First-principles data

Formula	Symmetry	System	Theory	Remark	¹³C Fermi contact term a [MHz]	¹³C anisotropic hyperfine parameter b (A∥ = a + 2b) [MHz]	Spin-up minus spin-down electron count in the atom's Voronoi cell [electrons]
carbon	Fd3̄m, No. 227	substitutional Cr dopant (CrC), charge -1, spin 1/2, about D2d symmetry, nucleus: C with 3 C at 1.50 Å and 1 Cr at 1.78 Å, 1.78 Å from the atom with the most spin, mean of 4 alike	DD-PBE0 on HSE06 geometries	-	-16.3	0.64	-0.005
4H-SiC	P63mc	B on C's site next to Mg on Si's site, 4H polytype, charge -2, spin 1/2, on the quasi-cubic site of C and the quasi-cubic site of Si, about C3v symmetry, nucleus: C with 4 Si at 1.89 to 1.91 Å, 5.23 Å from the atom with the most spin	PBEsol on HSE06 geometries	-	11.5	0.16	0.002
baddeleyite (zirconia)	-	C–Ti complex (CO–TiZr), charge -1, spin 1/2, on the O site with 4 Zr at a mean 2.21 Å, about C1 symmetry, nucleus: C with 1 Ti at 1.99 Å and 3 Zr at 2.26 to 2.35 Å, part of the defect and with the most spin	PBEsol on HSE06 geometries	this charge is never the stable one	33.7	51.1	0.637
monoclinic HfO2	P21/c	C on O's site next to Sn on Hf's site, charge +1, spin 1/2, on the O site with 3 Hf at a mean 2.08 Å, about C1 symmetry, nucleus: C with 1 O at 1.41 Å, 1 Sn at 2.14 Å and 2 Hf at 2.31 to 2.33 Å, part of the defect and with the most spin	DD-PBE0 on HSE06 geometries	this charge is never the stable one	93.6	63.5	0.683
HZO	Pc, No. 7	C–Y complex (CO–YHf), polar orthorhombic phase, Hf and Zr in alternate (001) planes, charge 0, spin 1/2, on the O site with 2 Hf and 2 Zr at a mean 2.19 Å, about C1 symmetry, nucleus: C with 1 O at 1.43 Å, 2 Zr at 2.22 to 2.25 Å, 1 Hf at 2.41 Å and 1 Y at 2.61 Å, part of the defect and with the most spin	DD-PBE0 on HSE06 geometries	this charge is never the stable one	56.3	63.2	0.652